Simulation summary

Within DFT (r2SCAN), diamond (space group Fd-3m) doped with 1.56 at.% substitutional thallium on carbon sites (2.8×10²¹ atoms/cm³) (periodic charge-neutral doping, pristine r2SCAN lattice constants, SOC not included) (remark: not checked against measurements; one dopant per cell can't show mixed charge states) is found to have a number of free carriers per dopant atom in the host bands of 0.00.

Within harmonic transition-state theory on rev-vdW-DF2, the reaction RhCp(CO)2* → Rh(cyclo[CCHCHCHCH])(CO)2* + H* on Rh(211) precovered with 7.9 NH per nm² (in-plane cell area 1.78 nm²) (remark: this method missed its lab check on clean surfaces' barriers; the barrier may be too low, as DFT didn't follow the whole path; DFT didn't follow the whole path; the saddle is mainly another motion than the bond's breaking; may be too fast, as any rise to the separated fragments isn't counted) is found to have a log10(sr) at 300 °C, with sr the reactive sticking coefficient without blocking by the layer of 0.0.

An ordered monolayer of the phosphonic acid C11H23O3P (R-PO(OH)2 → RPO3H* + ½ H2, R = undec-10-enyl) on clean Pt(111) single-crystal surface (molecular coverage 4.28 nm⁻², 2 per periodic cell) was studied in BEEF-vdW on rev-vdW-DF2 geometries (remark: this kind of calculation missed its lab check; such changes were mostly too negative), where its work function shift ΔΦ on coating equals -1.70 eV.

Within r²SCAN+rVV10 on rev-vdW-DF2 geometries, an ordered monolayer of the phosphonic acid C4H11O3P (R-PO(OH)2 → RPO3H* + H*, R = butyl, H* on a surface anion) on pristine (101̄0) face of AlN (remark: not checked against measurements; a small difference, which magnifies errors; at one density or more, protons moved, so the layer isn't quite the equation's product) is found to have a ΔE_rxn per additional molecule for a coverage change from 2.59 to 3.24 nm⁻² (exothermic if negative) of -7.4 eV.

the aqueous cleavage of the Si-O bond of SiF3-OGe(OH)3 (a cluster model of SiGe's oxide) by water (helped by H3PO4) (3 further explicit waters, etchant at 1 mol/L, associative path) was studied in r²SCAN-D4/SMD//B3LYP-D4 (remark: this method missed its lab check), where its Gibbs energy change from the separated reactants to the fifth intermediate (adduct) at 25 °C equals 18.8 kJ mol⁻¹.

Within PBE0-D3(BJ)//ωB97X-D3(BJ), the gas-phase abstraction Rh(EtCp)(cod) + OH → Rh(cyclo[C(CH2CH2)CHCHCHCH])(cod) + H2O (cod: 1,5-cyclooctadiene) (remark: the same calculation in ωB97M-V missed its lab check on activation energies) is found to have a ΔH‡(298 K) relative to separated reactants on the doublet surface of -12.1 kJ mol⁻¹.

Within DFT (r2SCAN), substitutional Au on the Al site (AuAl) in α-Al₂O₃ (N↑ − N↓ equivalent to 2 μB at q = 0 and 1 μB at q = -1) (remark: such barriers missed their lab check, and real ones can be far lower) is found to have an activation barrier for capture of an electron at charge 0, Marcus model of 1.46 eV, an Eb,p (classical, CC diagram, q = -1 before capture) of 0.83 eV and a Marcus barrier for hole capture in charge state -1 of 0.59 eV.

Cl-substituted 2H-MoSe₂ (P63/mmc, 1.56% of Se replaced, N_Cl = 5.0×10²⁰ cm⁻³) (bulk layered, fixed cell of the undoped crystal (r2SCAN+rVV10), periodic neutral dopants, 3m site, SOC excluded) was studied in LAK on r²SCAN+rVV10 geometries (remark: not checked against measurements; another form is close in energy, and other methods may prefer it), where its unfolded spectral weight at the Fermi level equals 58 %, its proportion of the band's wavefunction weight on Cl sites at E = EF equals 2.8 % and its percentage contribution of the replaced atom to the undoped band at the Fermi level equals 0.3 %.

Mo on In's site next to Si on In's site in bixbyite In2O3 (Ia-3) (charge +2, spin 1, on the In site with 6 O at a mean 2.19 Å and the In site with 6 O at a mean 2.19 Å, about C1 symmetry, nucleus: Mo with 6 O at 1.92 to 2.27 Å, part of the defect and with the most spin) was studied in hybrid DFT (HSE06) (remark: transition-metal guests' couplings missed their lab check; the orbital term is left out, and may be large), where its ⁹⁵Mo Fermi-contact hyperfine constant equals 81.8 MHz and its molybdenum-95 axial hyperfine coupling b (A∥ = a + 2b) equals -11.5 MHz.

An O atom (in ClMoO2; bonded to Mo, and to W of the surface; one of 2 alike) of the adsorbed product of the step MoO2Cl2 → MoO2Cl* + Cl* on W(110)-(2×1) with 0.5 ML of O in threefold hollow sites (coverage 0.88 × 10¹⁴ cm⁻²) was studied in RPBE ΔSCF on r²SCAN+rVV10 geometries (remark: its lab check passed, but had no case like this; the product may have lower forms), where its O 1s binding energy (referenced to the Fermi level, calibrated to one measured line) equals 530.09 eV.

the surface reaction MoO(OH)Cl₂* → MoOCl₂* + OH* on tetragonal MoSi₂(110) (Mo/Si termination) was studied in harmonic transition-state theory on rev-vdW-DF2 (remark: this method missed its lab check on barriers), where its log10(k1/s⁻¹), forward step, T = 200 °C equals 4.7, its log10(k1/s⁻¹), forward step, T = 300 °C equals 6.0, its log10(k1/s⁻¹), forward step, T = 400 °C equals 6.9 and its log10(k_rev/s⁻¹) at 300 °C, per site at unit coverages equals 7.3.

Mn in an interstitial position (Mnᵢ) in monoclinic B₄C (Cm, #8) was studied in DD-RSH-CAM (remark: a lower state may be missing; less sure for a partly filled d or f shell; this method missed its lab check), where its double donor level (2+/+) above Ev equals 1.90 eV, its double donor level (2+/+) below Ec equals 2.12 eV, its donor level (+/0) above Ev equals 2.57 eV, its donor level (+/0) below Ec equals 1.44 eV, its acceptor level (0/-) above Ev equals 3.21 eV and its acceptor level (0/-) below Ec equals 0.80 eV.

Within harmonic transition-state theory on rev-vdW-DF2, dissociation of adsorbed CH₃CHCH into CH₂CHCH* and H* on Al-terminated Ni₂Al₃(101̄1) (remark: this method missed its lab check on barriers) is found to have a log10(k1/s⁻¹), forward step, T = 200 °C of 3.0, a log10(k1/s⁻¹), forward step, T = 300 °C of 4.7, a log10(k1/s⁻¹), forward step, T = 400 °C of 5.9 and a log10(k_rev/s⁻¹) at 300 °C, per site at unit coverages of 1.1.

Within RPBE//r²SCAN+rVV10, the etch step (*Ge)2GeI2 + I(g) → (*Ge)GeI3 + *Ge• (I• breaking the Ge-Ge back bond; once the site has reacted with 1 HI) on Ge(111) with every top Ge atom bearing a single H (surface area of 1.25 nm² per cell) (remark: r2SCAN+rVV10 missed its lab check on barriers; its electronic state is in doubt; semilocal DFT tends to lower or remove radicals' barriers; without the halogen atom's spin-orbit coupling) is found to have a transition-state energy relative to the separated reactants of 0.06 eV.

the TS of the Ti(CH₂)Cl₃ + H₂ abstraction channel in the gas-phase reaction of H atoms with Ti(CH₃)Cl₃ (S = 1/2 pathway) was studied in ωB97X-D3(BJ), where its bond-breaking C···H distance equals 1.32 Å, its Mayer bond order of the breaking C–H bond equals 0.48, its incipient H–H bond length equals 0.96 Å and its Mayer bond order (MBO) of the H–H bond being formed equals 0.48.

Within r²SCAN on HSE06 geometries, a Te–Ga defect pair (TeSi–GaSi) in Si (charge 0, spin 1/2, about C3v symmetry, nucleus: Si with 4 Si at 2.35 to 2.36 Å, 5.77 Å from the atom with the most spin, mean of 3 alike) (remark: the cell is far too small for this state; sensitive to the k-mesh) is found to have an atomic spin population (Voronoi partitioning) of 0.004 electrons.

Within r²SCAN+rVV10 on r²SCAN geometries, an extra Ir atom in amorphous Si4O5N2 (charge +2, Fermi level at mid-gap, mean over cells' lowest sites) (remark: not checked against measurements; a learned potential made the glass) is found to have an E_sol (ref. bulk Ir) of 5.95 eV and a formation energy with μ_Ir set to the energy of an isolated Ir atom of -1.62 eV.

the aqueous cleavage of the Si-Ge bond of Si(GeH3)(SiH3)(OH)-GeH3 (a cluster model of SiGe) by OH⁻ (3 further explicit waters, etchant at 1 mol/L, associative path) was studied in LC-ωPBE-D3(BJ)/SMD//B3LYP-D4 (remark: this method missed its lab check), where its relative Gibbs energy of the pre-reactive complex (25 °C, separated reactants as zero) equals -11.3 kJ mol⁻¹, its G_rel of the 1st TS (forming Si–O bond, 25 °C, zero at separated reactants) equals 52.0 kJ mol⁻¹, its G_rel of the 1st intermediate (adduct, T = 25 °C, referenced to separated reactants) equals 21.0 kJ mol⁻¹, its Gibbs energy of the 2nd intermediate with respect to the infinitely separated reactants at 25 °C (bond ruptured, new group attached to the centre) equals 5.7 kJ mol⁻¹, its free energy of the third activated complex (H transfer) relative to the sum of the individual reactant free energies at 25 °C equals 13.7 kJ mol⁻¹ and its relative Gibbs energy of the post-reaction complex (25 °C, separated reactants as zero) equals -68.8 kJ mol⁻¹.

hexagonal V₂AlC (P6₃/mmc, #194) (MAX structure, stretched along [0001] with every other stress component held at zero) was studied in DFT (r2SCAN) (remark: not checked against measurements), where its engineering strain corresponding to the ideal tensile strength equals 20 %.

Within r²SCAN on r²SCAN+rVV10 geometries, the reaction Y-O + NH3 → Y-NH2 + H-O of one molecule with one Y-O bond in amorphous Y2O3 (at one 2.33 Å bond picked for a low product, with the attacked Y bonded to 7 O, and the leaving O to 4 Y at angles of 103°, 132° and 139° to the bond) (remark: barely checked against measurements; a learned potential made the glass; other bonds change too; probably about 0.2 eV too low, to judge by coupled cluster on molecules; the search is unsure in glasses with a metal; includes a lasting rearrangement of the glass) is found to have a TS energy (relative to the isolated molecule and bare glass) of 0.78 eV.

Within r²SCAN on HSE06 geometries, Be on Si's site next to P on C's site in 4H-SiC (P63mc) (4H polytype, charge 0, spin 1/2, on the hexagonal site of Si and the quasi-cubic site of C, about C1 symmetry, nucleus: C with 1 Be at 1.81 Å and 3 Si at 1.85 to 1.86 Å, 3.0 Å from the atom with the most spin) (remark: in a test radical the isotropic part was over 25% off the all-electron value) is found to have an A_iso(¹³C) of 10.2 MHz and a dipolar part of the ¹³C hyperfine interaction, (A∥ − A_iso)/2 of 6.16 MHz.

Within r²SCAN molecular dynamics, the Si PKA in SiO₂ (alpha-quartz phase, 4 bonds to oxygen, simulation cell of 180 atoms at 0 K, initial velocity roughly 3° from [101̄0] and 50° from head-on to a bonded neighbour, O atom 4.0 Å forward along that line and 1.0 Å off it) (remark: not checked against measurements) is found to have an excess energy of the relaxed damaged cell over the undamaged cell following a recoil of 35.7 eV of 6.28 eV, an excess energy of the relaxed damaged cell over the undamaged cell following a recoil of 42.8 eV of 6.31 eV, an excess energy of the relaxed damaged cell over the undamaged cell following a recoil of 51.4 eV of 9.72 eV, an excess energy of the relaxed damaged cell over the undamaged cell following a recoil of 56.3 eV of 9.46 eV and an excess energy of the relaxed damaged cell over the undamaged cell following a recoil of 61.6 eV of 13.94 eV.

Within HISS, substitutional C on the O site (CO) in monoclinic ZrO₂ (O site with Zr coordination number 3 and average bond distance 2.09 Å, supercell moment 0 μB for charge +6, 1 μB for charge +5) (remark: it has rearranged away from the named sites; one charge is never the lowest (negative U); an unsure charge correction) is found to have an offset ΔQ of the potential energy curve minima for charge states +6 and +5 of 2.49 amu^½ Å and a maximum atomic displacement between charge states +6 and +5 of 0.26 Å.

Within DFT (r2SCAN), R3m InGaZnO₄ with W substituted for 4% of the Zn atoms (4.9×10²⁰ cm⁻³) (Ga and Zn in separate layers, periodic neutral dopants, undoped r2SCAN lattice, site symmetry 3m, no SOC) (remark: not checked against measurements) is found to have a centroid of the second-lowest minority-spin W d band in the conduction band, measured from the valence band maximum of 4.88 eV, a lower band edge of the second-lowest W d minority-spin level in the CB above the VB edge of 4.82 eV, an E_max of the second-lowest minority-spin W d level in the CB, referenced to the valence band maximum of 4.98 eV, a fractional occupancy of the second-lowest W d-derived level in the conduction band, minority spin of 0.0 % and a share of the second-lowest minority-spin W d level in the conduction band residing on W of 47 %.

A Si atom (in C3H9Si; bonded to 3 C, and to O of the surface) of the adsorbed product of the step O-H* + SiMe3(NMe2) → O-SiMe3* + HNMe2 on hydroxylated wurtzite ZnO(101̄0) with 3.0 terminal OH, 3.0 bridging OH and 3.0 H₂O per nm² (coverage 0.75 × 10¹⁴ cm⁻²) was studied in PBEsol ΔSCF on r²SCAN+rVV10 geometries (remark: its lab check passed, but had no case like this; the product may have lower forms), where its Si 2p3/2 BE (vs. E_vac of the adsorbate-free surface, one-point calibration to experiment) equals 104.96 eV.

Within DFT (r2SCAN), Ge_Os at the (0001) I2 stacking fault in hexagonal Os (P6₃/mmc, #194) (remark: not checked against measurements; the reference site may not be converged) is found to have an E_seg at the site nearest the fault plane, negative for binding of -0.665 eV.

Within RPBE//r²SCAN+rVV10, the removal of one surface atom as Si(g) on Si₀.₅Ge₀.₅(100) p(2×2) buckled-dimer surface with 9.8 O atoms nm⁻² adsorbed on the initially clean surface (surface area of 1.23 nm² per cell) (remark: not checked against measurements; a rebuilt layer, which a real surface needn't reach; an upper bound; one random arrangement of the alloy) is found to have an energy cost of removal at the easiest site found, with any ligands abstracted from the surface of 4.63 eV.

Within r²SCAN ΔSCF on r²SCAN+rVV10 geometries, a surface Co atom (bonded to 9 Co, and to Cl and Ti of the adsorbate; 0.1 Å above the adsorbate-free surface's top heavy atom; one of 2 alike) beside the adsorbed product of the step TiCl3* → TiCl2* + Cl* (earlier: TiCl4 dissociates at its bond to Cl) on uncovered (0001) face of cobalt (coverage 1.19 × 10¹⁴ cm⁻²) (remark: its lab check passed, but had no case like this; the product may have lower forms; about the mean of a spin-split line) is found to have a Co 2p3/2 binding energy shift relative to the substrate peak of -0.10 eV, a Co 2p3/2 initial-state shift vs. the substrate line of -0.13 eV and a Co 2p3/2 XPS shift due to final-state effects, measured from the substrate's own peak of 0.03 eV.

a shorted capacitor of wurtzite GaN (0001) between V(110) electrodes (8 cation planes thick, bcc V strained to fit the film, single domain, planes counted from the interface that the polarization points away from) was studied in r²SCAN+rVV10 (remark: not checked against measurements; an interface reacted), where its mean net Bader charge on the cations of cation layer 7 equals 1.45 e and its mean net Bader charge on the cations of cation layer 8 equals 0.55 e.

Hf–O bond cleavage in HfF₃-OHf(OH)₃ (a cluster model of HfO₂) by OH⁻ in aqueous solution (3 additional explicit water molecules, 1 M etchant, hydrolysis) was studied in ωB97M-V/SMD//B3LYP-D4 (remark: this method missed its lab check; the metal has fewer neighbors than in many solids, so may react far more easily than its film; the metal may hold too few waters; ωB97M-V's barriers on metals are below measured ones; forms with a further bridge, which can be much lower, were left out), where its ΔG‡(25 °C, largest rise from reactants or any earlier minimum) equals 66.6 kJ mol⁻¹ and its per-bond log10 TST rate (rate in s⁻¹) for 1 M etchant at T = 25 °C equals 1.1.

Within r²SCAN on r²SCAN+rVV10 geometries, a surface Hf atom (bonded to 4 O and 2 F, and to F of the adsorbate; 1.1 Å below the adsorbate-free surface's top heavy atom) beside reacted hexafluoroacetylacetone (enol) (split into C5HF6O2 (on Hf) and H (on O)) on F-terminated monoclinic HfO₂(001) (7.6 bridging F/nm²) (coverage 0.95 × 10¹⁴ cm⁻²) (remark: one of several forms of this termination; the surface is metastable, as it has a lower form; other products may be lower) is found to have a ground-state QTAIM charge of Hf of 2.65 e and a Bader charge of Hf with the core hole (hole charge included) of 2.83 e.

Within r²SCAN with half a core hole, an O atom (neighbours Ga at 1.82 Å (which has 4 O), Zn at 1.89 Å (3 O), Ga at 1.89 Å (4 O); 2.89 Å from the defect) at an O vacancy (charge +2; the missing O was bonded to 2 Ga and 2 Zn; nearest metals Ga at 1.9 Å, Zn at 2.2 Å, Zn at 2.3 Å, Ga at 3.3 Å and Zn at 3.6 Å) in amorphous gallium-zinc oxide (1:1 Ga:Zn) (1 eV broadening, energies calibrated against the measured ZnO peak) (remark: not checked against measurements; a learned potential made the glass; includes a lasting rearrangement of the glass) is found to have an O K-edge XANES peak cross-section (only peak) of 1.16 Mb.